model 2 of the SiO2/Si(001) interface, Si atom (bonded to 1 H at 1.50 Å, 2 O at 1.64 Å and 1 Si at 2.28 Å; bonded to the added H; 0.5 Å into the amorphous SiO2 from the interface) at interstitial H (charge 0; spin moment 1 μB; 0.1 Å into the Si from the interface) in a stack; HSE (remark: one small model of the interface); IAO-derived net atomic charge q(Si) in the ground state 1.17 e